DFT results

At the GW (G0W0@PBE) level, CdHgZnS3 (space group P3m1) shows a calculated smallest direct gap of 0.913 eV.
According to PBEsol, BaSnTe2 (space group R-3m) has an elastic stiffness constant C33 of 58.26 GPa and an elastic stiffness constant C44 of 34.68 GPa.
At the LDA level, KTlI2 (space group P-3m1) shows a bulk modulus B of 19 GPa.
At the PBEsol level, V3WC4 (space group Pm-3m) shows a density ρ of 8.699 g cm⁻³, a nearest-neighbor distance averaged over all atoms of 2.094 angstrom, an a-axis lattice constant of 4.188 angstrom and an average nearest-neighbor distance at the 6-coordinate V site of 2.094 angstrom.